Formula & Space group & Case & Theory & Remark & Formation energy [eV per atom] \\
\hline
Nb4CrFeB4 & P4/m & - & MACE-MPA-0 (machine-learned potential) & - & -0.64 \\
TiZn & P4/mmm & - & HSE & doubtful: it includes the strain energy of another functional's geometry & -0.15 \\
Zn8S5Te3 & Cm & - & GGA-PBEsol & - & -0.61 \\
K2NaTiOF5 & I4mm & - & GGA-PBEsol & - & -3.06 \\
Au5Zn2 & C2/c & - & SevenNet-0 (machine-learned potential) & - & -0.17 \\
V2CrS6 & C2/m & nanosheet, 1 layer & r²SCAN & doubtful: it includes the strain energy of another functional's geometry & -0.93 \\
Sr6Te2SeI6 & C2/m & - & rMS-RPBEl & doubtful: it includes the strain energy of another functional's geometry & -1.80 \\
kagome-staircase Ni3V2O8 & - & - & r2SCAN+rVV10 & - & -2.01 \\